Crystal	Symmetry	Theory	Remark	Energy of formation [eV per atom]
Ga₂Sn₄BiAs	#39	DFT-HSE06	doubtful: it includes the strain energy of another functional's geometry	0.01